Within G₀W₀@r²SCAN + r²SCAN relaxation energies, a Si dopant on an O site in cubic Sc₂O₃ in Ia3̄ (remark: the host's gap may be too narrow; not converged with the cell's size; not checked against measurements) is found to have a (+3/0) level relative to the valence band maximum of 3.97 eV.

Re on Al's site in alpha-Al2O3 in R-3c (net spin 1 μB at charge -1 and 0 μB at charge -2) was studied in DFT (r2SCAN) (remark: this method missed its lab check), where its (-1/-2) level relative to the valence band maximum equals 6.33 eV and its (-1/-2) level's depth below the conduction band minimum equals 0.82 eV.

B on Ga's site next to a vacancy of N in wurtzite GaN in P63mc (net spin 0 μB at charge +3 and 1 μB at charge +2) was studied in HISS (remark: one charge is never the lowest (negative U); this method missed its lab check), where its (+3/+2) level relative to the valence band maximum equals 1.35 eV and its (+3/+2) level's depth below the conduction band minimum equals 2.71 eV.

Interstitial Ni in Si2CN4 in Aea2 was studied in r²SCAN with HSE06 band edges (remark: a lower state may be missing; less sure for a partly filled d or f shell; an unsure finite-size correction; the host's gap may be too narrow), where its (+2/+1) level relative to the valence band maximum equals 1.45 eV and its (+2/+1) level's depth below the conduction band minimum equals 4.32 eV.